When tetragonal La2MnSb4 (P-4m2) is calculated with r2SCAN, the bulk elastic modulus is 57 GPa.
We ran r2SCAN on orthorhombic CaPtAl (Pnma) and found that its bulk elastic modulus is 90 GPa.